Calculations on CuZr₂ (I4/mcm) (no spin) with r²SCAN yield a ρ of 7.17 g/cc, a cohesive energy Ec of 5.20 eV atom⁻¹ and a Fermi-level density of states of 1.30 per eV per atom.